Simulation summary

r²SCAN run on B2 cesium auride, at 1 GPa finished: theoretical smallest direct gap = 1.700 eV
PBEsol run on MnSrSO2 (P4/mmm) finished: magnetic moment = 0.00 μB per atom
PBE+D3(BJ) run on BiSb3Se3Te3 (R3m), ε_biax = +1.6% in the (001) plane finished: strain normal to the (001) plane = -1.781 %
r²SCAN run on Bi3Sn3Th2 (R-3m) finished: volume = 28.6 Å³ per atom
PBE run on Pt2TiSeTe5 (P3m1) (remark: doubtful: it includes the strain energy of another functional's geometry) finished: formation energy = -0.47 eV per atom
r²SCAN run on Mn3TiNa2O8 (Cc) finished: magnetic moment = 0.79 μB per atom
PBE run on silver tantalate (R-3c) finished: electron effective mass = 0.47 electron masses
PBEsol run on Sc5BN6 (P3m1) finished: volume = 12.9 Å³ per atom